Calculated properties

formula; case; functional; remark; result
Al(N(CH3)2)2(EtCp)* → Al(N(CH3)2)2* + EtCp* on Al/Ru-terminated RuAl(110); -; r²SCAN+rVV10//rev-vdW-DF2; "the same calculation in rev-vdW-DF2 missed its lab check; an adsorbate's ring lies on the surface, and has nearly left its metal; the slab's lower magnetic state isn't used"; reaction barrier measured from the adsorbed reactant 0.69 eV
the reaction CHN(CH)CH2CH2N* → CHN(CH)CH2CHN* + H* on Co/Si-terminated CoSi2(110); -; rev-vdW-DF2; this method missed its lab check; reaction barrier measured from the adsorbed reactant 1.42 eV
surface reaction PF3_ads → PF2_ads + F_ads on single-crystal Rh(100); -; r²SCAN+rVV10//rev-vdW-DF2; the same calculation in rev-vdW-DF2 missed its lab check; "reaction barrier measured from the adsorbed reactant 0.97 eV; E_TS relative to the gas-phase reactant -1.34 eV"
the reaction CH3CH2I* → CH2CH2I* + H* on Mo(110) precovered with 1.7 PhEt per nm²; 1.75 nm² cell, PhEt: ethylbenzene; RPBE//rev-vdW-DF2; "the layer rearranges into a higher form than its reference, and a lower one may exist; the search may have missed a lower arrangement of the layer; the saddle is mainly another motion than the bond's breaking; a reactant or product has no intact minimum; further bonds break past the saddle"; reaction barrier measured from the adsorbed reactant 0.63 eV
the reaction (CH3)2NNH2* → N(CH3)2* + NH2* on Ru(0001) precovered with 9.8 CO per nm²; 1.02 nm² cell; RPBE//rev-vdW-DF2; "the layer rearranges into a higher form than its reference, and a lower one may exist; the reactant is unbound in this method, so this means little"; reaction barrier measured from the adsorbed reactant 1.16 eV
decomposition step of surface-bound cyclic CCHCHCH(O)CHCH to cyclic CCCHCH(O)CHCH plus adsorbed H on Ir(100); -; optB88-vdW//rev-vdW-DF2; the same calculation in rev-vdW-DF2 missed its lab check; reaction barrier measured from the adsorbed reactant 0.63 eV
elementary step CH2NH2* + * → CHNH2* + H* on NiAl(100) with Al termination; -; r²SCAN+rVV10//rev-vdW-DF2; the same calculation in rev-vdW-DF2 missed its lab check; reaction barrier measured from the adsorbed reactant 1.66 eV
the reaction SiH3Cl* → SiH2Cl* + H* on Si-terminated tetragonal MoSi2(112) precovered with 2.4 (CH3)3CN per nm²; 1.65 nm² cell; RPBE//rev-vdW-DF2; the reactant is unbound in this method, so this means little; reaction barrier measured from the adsorbed reactant 1.09 eV
reaction Co(iPr-amd)2* → Co(CH3CH(CH3)NC(CH3)NC(CH3)CH3)(iPr-amd)* + H* on Co/Si-terminated CoSi(100) precovered with 20.5 Co per nm²; 1.56 nm² cell, iPr-amd: N,N'-diisopropylacetamidinate; r²SCAN+rVV10//rev-vdW-DF2; "the same calculation in rev-vdW-DF2 missed its lab check on clean surfaces' barriers; the energy of spin polarization is rev-vdW-DF2's; the slab's lower magnetic state isn't used; may be off by tenths of an eV, from the treatment of spin; may be bound too weakly, as this method favours another spin"; reaction barrier measured from the adsorbed reactant 0.71 eV
Br loss from SiBr3* to give SiBr2* and Br* on the Si-terminated (210) facet of HfSi (axis convention b < c < a); -; optB88-vdW//rev-vdW-DF2; the same calculation in rev-vdW-DF2 missed its lab check; reaction barrier measured from the adsorbed reactant 0.05 eV
the reaction SiCl2N(CH3)2* → SiClN(CH3)2* + Cl* on Ni/Si-terminated NiSi(010) (axes b < a < c); -; optB88-vdW//rev-vdW-DF2; "the same calculation in rev-vdW-DF2 missed its lab check; the barrier may be too low, as DFT didn't follow the whole path"; reaction barrier measured from the adsorbed reactant 0.27 eV
the reaction Ti(C6H6)2* → Ti(cyclo[CCHCHCHCHCH])(C6H6)* + H* on Si-terminated C54-TiSi2(111) precovered with 8.8 Si per nm²; 1.82 nm² cell; rev-vdW-DF2; "this method missed its lab check on clean surfaces' barriers; the search may have missed a lower arrangement of the layer"; "reaction barrier measured from the adsorbed reactant 1.19 eV; E_TS relative to the gas-phase reactant -0.82 eV; change in transition-state energy from the clean surface, with both energies relative to the gas -0.35 eV"
reaction Ta((CH3)3CN)(N(CH3)2)3* → Ta(CH3C(CH2)(CH3)N)(N(CH3)2)3* + H* on N-terminated ε-TaN(10-11); -; r²SCAN+rVV10//rev-vdW-DF2; the same calculation in rev-vdW-DF2 missed its lab check; "reaction barrier measured from the adsorbed reactant 0.35 eV; E_TS relative to the gas-phase reactant -4.24 eV"
acetylacetonate (acac*) → CH3CCHC(CH3)O* + O* over Al-terminated Ni2Al3(10-11); acac: acetylacetonate; rev-vdW-DF2; this method missed its lab check; reaction barrier measured from the adsorbed reactant 0.26 eV
surface reaction CH2NH2_ads → CH2NH_ads + H_ads on single-crystal Pt(111); -; RPBE//rev-vdW-DF2; -; reaction barrier measured from the adsorbed reactant 1.32 eV
AlH3Br* dissociation to AlH2Br* + H* on the (110) face of Al-terminated D0₂₃ (ZrAl3-type) ZrAl3; -; optB88-vdW//rev-vdW-DF2; the same calculation in rev-vdW-DF2 missed its lab check; reaction barrier measured from the adsorbed reactant 0.06 eV